Calculated properties

post-reactive complex for NbF₅ + AlH(CH₃)₂ → NbHF₄ + Al(CH₃)₂F (ligand exchange, gas phase), singlet spin state
functional: ωB97X-D3(BJ)
Al–F distance (bond formed in the reaction): 1.83 Å
Al–F Mayer BO (bond made in the reaction): 0.54

intermediate in the gas-phase exchange of ligands between SiF₄ and AlH(CH₃)₂ to give SiHF₃ and Al(CH₃)₂F, singlet, with both the reactant and the product bonds
functional: ωB97X-D3(BJ)
Al–F distance (bond formed in the reaction): 1.90 Å
Al–F Mayer BO (bond made in the reaction): 0.46